First-principles data

AgPt4La [F-43m, #216] | DFT-PBEsol | density of states within about 0.4 eV of the Fermi level: 0.576 states/eV per atom
IrCa4 [Pm-3m, #221], V_{Ca}^× (12-fold site), simulation box of 40 atoms | r2SCAN+SOC | density of states within about 0.4 eV of the Fermi level: 0.604 states/eV per atom
MnNb3S6 [P6322, #182], Cr_{Mn}, 1/4 substitution | DFT-PBEsol | density of states within about 0.4 eV of the Fermi level: 0.319 states/eV per atom | spin polarisation near the Fermi level: 51.84 % | net spin moment of the cell: 15.27 μB | largest spin moment on one atom: 3.689 μB
Ir3Si [I4/mcm, #140], Ga_{Ir} (13-fold site), 1/24 substitution | DFT-r2SCAN | density of states within about 0.4 eV of the Fermi level: 0.500 states/eV per atom
SnAg2 [C2/m, #12], Si_{Sn}, 1/12 substitution | r2SCAN+D3(BJ)-ATM | density of states within about 0.4 eV of the Fermi level: 0.311 states/eV per atom
PbPd7As2 [Fmmm, #69] | DFT-r2SCAN (remark: doubtful: the cell's symmetry or starting geometry may have kept it from a lower structure) | density of states within about 0.4 eV of the Fermi level: 0.446 states/eV per atom
Pd4HfTe5Se5 [P3m1, #156] | optB88-vdW | density of states within about 0.4 eV of the Fermi level: 0.440 states/eV per atom
LaMg2 [P63/mmc, #194], La_{Mg}^× (site 2 of 2), simulation box of 36 atoms | DFT-HSE06 | density of states within about 0.4 eV of the Fermi level: 0.858 states/eV per atom
Hf4MgS8 [C2/m, #12], V_{Hf}^× (site 1 of 2), simulation box of 26 atoms | DFT-PBEsol | density of states within about 0.4 eV of the Fermi level: 0.043 states/eV per atom
Ga8Pt5NiSr2 [Imma, #74], far configuration | DFT-PBEsol | density of states within about 0.4 eV of the Fermi level: 0.442 states/eV per atom | interaction energy of the pair (negative for attraction): -0.026 eV
InLa2Si2 [P4/mbm, #127], Ga_{Si}, 1/12 substitution | N12 | density of states within about 0.4 eV of the Fermi level: 0.524 states/eV per atom
Ni4Mg3P4 [C2/m, #12], Al_{Ni}, 1/12 substitution | DFT-HSE06 | density of states within about 0.4 eV of the Fermi level: 0.245 states/eV per atom
Pt3Ca2Sb [R-3m, #166], Sb_{Ca}^×, simulation box of 24 atoms | DFT-PBEsol | density of states within about 0.4 eV of the Fermi level: 0.401 states/eV per atom
Ga4InCuO8 [F-43m, #216], V_{Ga}^×, simulation box of 28 atoms | DFT-r2SCAN | density of states within about 0.4 eV of the Fermi level: 0.163 states/eV per atom | spin polarisation near the Fermi level: -85.51 % | net spin moment of the cell: 3 μB | largest spin moment on one atom: 0.793 μB
Ti8C4O3 [C2/m, #12], C_{i}^×, simulation box of 30 atoms | mBEEF | density of states within about 0.4 eV of the Fermi level: 0.358 states/eV per atom
AgTi4C3 [P63/mmc, #194], Cu_{Ag}, Cu doping level: 25% | HSEsol | density of states within about 0.4 eV of the Fermi level: 0.329 states/eV per atom